DFT-r2SCAN gives Mn2VGa intermetallic (space group Fm-3m, no. 225) a heat of formation of -0.3 eV atom⁻¹.

r2SCAN+rVV10 predicts that NaHgSn intermetallic (space group P63/mmc, no. 194) has a heat of formation of -0.2 eV atom⁻¹.

r2SCAN+rVV10 predicts that NaBaBi intermetallic (space group P-62m, no. 189) has a heat of formation of -1.0 eV atom⁻¹.

r2SCAN+rVV10 gives magnesium beryllium nitride (MgBeN) (space group R-3m, no. 166) a heat of formation of -0.9 eV atom⁻¹.